Computed values

Crystal  Symmetry  Method  Remark  Energy per atom referenced to the Pnma structure [meV/atom]
NaSbO3  P4/mbm  vdW-DF2  doubtful: it includes the strain energy of another functional's geometry  50.20